Calculated properties

At the r²SCAN+SOC level, the (111) surface of Rb2NbCl6 (Fm-3m) (5.7 Å film) shows a work function of 3.95 eV.